First-principles data

1. ZnBeSe2 (Pmn21): r²SCAN formation energy -0.88 eV per atom
2. monoclinic Ba<sub>2</sub>LaAg<sub>5</sub>Se<sub>6</sub> (C2/m): r2SCAN+rVV10 formation energy -1.21 eV per atom
3. monoclinic nickel phosphorus triselenide (C2/m): r2SCAN+rVV10 formation energy -0.28 eV per atom
4. La2TeS2 (P-3m1): r2SCAN+rVV10 formation energy -2.34 eV per atom
5. orthorhombic Nb<sub>2</sub>Te<sub>3</sub>O<sub>11</sub> (P2<sub>1</sub>2<sub>1</sub>2): r²SCAN formation energy -1.87 eV per atom
6. YZr5O12 (P1): r²SCAN formation energy -3.58 eV per atom
7. triclinic CsSnS<sub>3</sub> (P-1): r2SCAN+rVV10 formation energy -0.88 eV per atom
8. BeSnP2 (I-42d): r²SCAN formation energy -0.30 eV per atom
9. rhombohedral copper(III) fluoride (R-3c): r²SCAN formation energy -1.66 eV per atom
10. trigonal ordered CdTe<sub>0.8</sub>Se<sub>0.2</sub> (P3m1): r2SCAN+rVV10 formation energy -0.55 eV per atom
11. hexagonal BaCuP (P-6m2): r²SCAN formation energy -0.89 eV per atom
12. BaCl2·2H2O (P21/c): r²SCAN formation energy -1.69 eV per atom; vs measured: formation enthalpy = -1.6833 eV/atom (298.15 K)